{"compound": "the reaction CH3CH(CH3)NH* → CH3CH(CH3)N* + H* on Al/Cu-terminated θ-CuAl2(101)", "method": "optB88-vdW//rev-vdW-DF2", "remark": "not checked against measurements", "reaction energy (each species adsorbed separately) [eV]": -0.07}
{"compound": "H-transfer step from adsorbed CH₃CH₂CH₃ to the Pt(111) surface, CH₃CH₂CH₃* → CH₃CH₂CH₂* + H*", "method": "r²SCAN+rVV10//rev-vdW-DF2", "remark": "not checked against measurements", "reaction energy (each species adsorbed separately) [eV]": -0.28}
{"compound": "Ge(110):F with one F per top Ge", "system": "etch step (*Ge)(*GeF)GeF2 + H(g) → (*Ge)GeHF2 + *GeF• (H• breaking the Ge-Ge chain bond; once the site has reacted with 1 F2), surface unit cell of 1.36 nm²", "method": "HSE06-D3(BJ)//r²SCAN+rVV10", "remark": "not checked against measurements", "reaction energy (from the separated reactants to the product) [eV]": -1.44, "reaction energy (from the separated reactants to the product, at the best site found) [eV]": -1.49}
{"compound": "Si(110), with one F on each top Si atom", "system": "etch step H(g) → H (on the site's own Si), with none of the surface's bonds parted (the first reaction of H• near the Si-Si chain bond of (*Si)(*SiF)2SiF), 1.25 nm² cell", "method": "rev-vdW-DF2//r²SCAN+rVV10", "remark": "not checked against measurements", "reaction energy (from the separated reactants to the product) [eV]": -0.84}
{"compound": "CaMgSi₂O₆ glass", "system": "reaction Si-O + HF → Si-F + H-O of one molecule with one Si-O bond, at one 1.6 Å bond picked as typical, with the attacked Si bonded to 4 O, and the leaving O to 1 Si, 1 Mg and 1 Ca at angles of 118° and 144° to the bond", "method": "r²SCAN+rVV10", "remark": "this method missed its lab check on reaction energies; a learned potential made the glass; other bonds change too; the search is unsure in glasses with a metal; the molecule splits at another bond first", "reaction energy (from the free gas and the empty glass, negative if favourable) [eV]": -0.31}
{"compound": "Zn₂SiO₄ glass", "system": "reaction Zn-O + HCl → Zn-Cl + H-O of one molecule with one Zn-O bond, reaction at one typical 1.87 Å bond, where the attacked Zn has 4 O ligands and the departing O binds 1 Si and 2 Zn at 111° and 127° to that bond", "method": "r²SCAN+rVV10", "remark": "this method missed its lab check on reaction energies; a learned potential made the glass; other bonds change too; the search is unsure in glasses with a metal; the molecule falls apart with no barrier; the attacked bond doesn't fully break; includes a lasting rearrangement of the glass", "reaction energy (from the free gas and the empty glass, negative if favourable) [eV]": -0.07}
{"compound": "CH₃CH₂I(ads) → CH₂CH₂I(ads) + H(ads) on Mo(110) at an O precoverage of 10.7 nm⁻²", "system": "1.12 nm² surface supercell", "method": "r²SCAN+rVV10//rev-vdW-DF2", "remark": "not checked against measurements; the layer rearranges into a higher form than its reference, and a lower one may exist; the layer rearranges into a lower form than its reference; the layer has a lower arrangement that the search missed", "reaction energy (each species adsorbed separately) [eV]": 0.25}
{"compound": "reaction Al(C₂H₅)(CH₃O)* → Al(CH₃O)* + C₂H₅* on Al-terminated D0₂₃-ZrAl₃(110)", "method": "r²SCAN+rVV10//rev-vdW-DF2", "remark": "this method puts whole depositions too far uphill", "reaction energy (each species adsorbed separately) [eV]": 0.76}
{"compound": "elementary step SiH₃Cl* → SiH₂Cl* + H* on TaSi₂(101̄2) (Si termination) with CH₃ pre-adsorbed at 7.9 per nm²", "system": "1.53 nm² surface supercell", "method": "rev-vdW-DF2", "remark": "not checked against measurements; the surface itself rearranges; an adsorbed state may be short-lived; it may split as it lands; the layer has a lower arrangement that the search missed", "reaction energy (each species adsorbed separately) [eV]": -1.07}
{"compound": "hydroxylated α-cristobalite SiO₂(101) with 4.9 single silanols per nm²", "system": "reaction O-H* + VCp2 → O-V(C5H5)* + CpH (first ligand exchange), surface cell area 1.63 nm²", "method": "RPBE//r²SCAN+rVV10", "remark": "not checked against measurements; a second program differs on some of this step's energies", "reaction energy (from the separated reactants to the separated products) [eV]": 1.05, "reaction energy (from the separated reactants to the adsorbed products, before desorption) [eV]": 0.67, "desorption energy of the gaseous product [eV]": 0.38}
{"compound": "the reaction Ir(CH2CHCH2)(CO)3* → Ir(CO)3* + CH2CHCH2* on Ir(100)", "method": "rev-vdW-DF2", "remark": "this method puts whole depositions too far uphill", "reaction energy (each species adsorbed separately) [eV]": -0.50}
{"compound": "bare Ta(110) surface", "system": "reaction B2H6 → H* + B2H5* (dissociative adsorption), surface cell area 1.23 nm²", "method": "rev-vdW-DF2//r²SCAN+rVV10", "remark": "not checked against measurements; other bonds change too", "reaction energy (from the separated reactants to the product) [eV]": -4.44}